Within MACE-MPA-0 (machine-learned potential), Zr2WMo (space group P4mm) is found to have an elastic constant C44 of 53.97 GPa, a Poisson's ratio (Hill average) of 0.359, a longitudinal speed of sound in a polycrystal of 4.649 km/s, a transverse speed of sound in a polycrystal of 2.178 km/s and an elastic Debye temperature of 272.6 K.
Pt₅Ni₃ (space group R-3m, no. 166) was studied in EAM (force field), where its elastic constant C44 equals 57.72 GPa, its Poisson's ratio (Hill average) equals 0.374, its longitudinal speed of sound in a polycrystal equals 4.216 km/s, its transverse speed of sound in a polycrystal equals 1.893 km/s and its elastic Debye temperature equals 268.3 K.
Au₂Se (space group P-3m1, no. 164) was studied in MACE-MPA-0 (machine-learned potential), where its elastic constant C44 equals 37.68 GPa, its Poisson's ratio (Hill average) equals 0.400, its longitudinal speed of sound in a polycrystal equals 3.063 km/s, its transverse speed of sound in a polycrystal equals 1.252 km/s and its elastic Debye temperature equals 154.0 K.
Within PET-OMat-S (machine-learned potential), Zr3Ti3Sn2Si (space group P-62m) is found to have an elastic constant C44 of 83.38 GPa, a Poisson's ratio (Hill average) of 0.260, a longitudinal speed of sound in a polycrystal of 5.600 km/s, a transverse speed of sound in a polycrystal of 3.191 km/s and an elastic Debye temperature of 388.9 K.
Within r2SCAN, zinc-blende FeN (space group F-43m) is found to have an elastic constant C44 of 124.0 GPa, a Poisson's ratio (Hill average) of 0.362, a longitudinal speed of sound in a polycrystal of 8.186 km/s, a transverse speed of sound in a polycrystal of 3.808 km/s and an elastic Debye temperature of 606.8 K.
BaNiTe₂O₈ (space group R-3, no. 148) was studied in SevenNet-0 (machine-learned potential), where its elastic constant C44 equals 15.68 GPa, its Poisson's ratio (Hill average) equals 0.336, its longitudinal speed of sound in a polycrystal equals 3.375 km/s, its transverse speed of sound in a polycrystal equals 1.678 km/s and its elastic Debye temperature equals 225.9 K.
Sr₆SnO₈ (space group Fm-3m, no. 225) was studied in r2SCAN, where its elastic constant C44 equals 51.48 GPa, its Poisson's ratio (Hill average) equals 0.250, its longitudinal speed of sound in a polycrystal equals 5.835 km/s, its transverse speed of sound in a polycrystal equals 3.370 km/s and its elastic Debye temperature equals 429.4 K.
Cs3RbSe2 (space group P-4m2) was studied in SevenNet-l3i5 (machine-learned potential), where its elastic constant C44 equals 3.42 GPa, its Poisson's ratio (Hill average) equals 0.325, its longitudinal speed of sound in a polycrystal equals 2.286 km/s, its transverse speed of sound in a polycrystal equals 1.164 km/s and its elastic Debye temperature equals 105.5 K.
Within PET-MAD-S 1.6 (machine-learned potential), B₂AsSb (space group R3m, no. 160) is found to have an elastic constant C44 of 88.68 GPa, a Poisson's ratio (Hill average) of 0.179, a Vickers hardness (empirical estimate) of 14.52 GPa, a longitudinal speed of sound in a polycrystal of 6.565 km/s, a transverse speed of sound in a polycrystal of 4.106 km/s and an elastic Debye temperature of 535.6 K.
Zr₄Ta₄TeSe₃ (space group I4mm, no. 107) was studied in r²SCAN+D3(BJ), where its elastic constant C44 equals 34.03 GPa, its Poisson's ratio (Hill average) equals 0.223, its longitudinal speed of sound in a polycrystal equals 3.861 km/s, its transverse speed of sound in a polycrystal equals 2.306 km/s and its elastic Debye temperature equals 276.3 K.
Nb₂MoCo₆Al₃ (space group P4/mmm, no. 123) was studied in MACE-MPA-0 (machine-learned potential), where its elastic constant C44 equals 101.6 GPa, its Poisson's ratio (Hill average) equals 0.302, its longitudinal speed of sound in a polycrystal equals 6.662 km/s, its transverse speed of sound in a polycrystal equals 3.548 km/s and its elastic Debye temperature equals 505.0 K.
PdAu₆Al (space group P4/mmm, no. 123) was studied in MACE-MPA-0 (machine-learned potential), where its elastic constant C44 equals 27.58 GPa, its highest zone-centre vibration of the computed cell equals 170.1 cm⁻¹, its Poisson's ratio (Hill average) equals 0.429, its longitudinal speed of sound in a polycrystal equals 3.191 km/s, its transverse speed of sound in a polycrystal equals 1.126 km/s and its elastic Debye temperature equals 147.4 K.
Within PET-MAD-S 1.6 (machine-learned potential), CsBiS₂ (space group R3m, no. 160) is found to have an elastic constant C44 of 21.41 GPa, a Poisson's ratio (Hill average) of 0.270, a longitudinal speed of sound in a polycrystal of 3.466 km/s, a transverse speed of sound in a polycrystal of 1.947 km/s and an elastic Debye temperature of 205.7 K.
Within MACE-MPA-0 (machine-learned potential), AgAlGeO4 (space group I-4) (I-4 order with 33% unlike pairs) is found to have an elastic constant C44 of 22.60 GPa, a highest zone-centre vibration of the computed cell of 853.0 cm⁻¹, an energy relative to the I-4 order with 100% unlike pairs of 46.67 meV/atom, a Poisson's ratio (Hill average) of 0.325, a longitudinal speed of sound in a polycrystal of 4.412 km/s and a transverse speed of sound in a polycrystal of 2.249 km/s.
Within SevenNet-0+D3(BJ) (machine-learned potential), Al₃PAs₂ (space group I-4m2, no. 119) is found to have an elastic constant C44 of 41.67 GPa, a Poisson's ratio (Hill average) of 0.323, a Vickers hardness (empirical estimate) of 4.981 GPa, a longitudinal speed of sound in a polycrystal of 6.176 km/s, a transverse speed of sound in a polycrystal of 3.155 km/s and an elastic Debye temperature of 376.4 K.
TaIr₂Al₃ (space group P4/mmm, no. 123) was studied in PET-OMat-S (machine-learned potential), where its elastic constant C44 equals 121.8 GPa, its Poisson's ratio (Hill average) equals 0.275, its longitudinal speed of sound in a polycrystal equals 5.246 km/s, its transverse speed of sound in a polycrystal equals 2.922 km/s and its elastic Debye temperature equals 394.9 K.